Within r²SCAN, averaged at 300 K, alpha-molybdenum ditelluride is found to have a mean hole mass of 1.26 mₑ.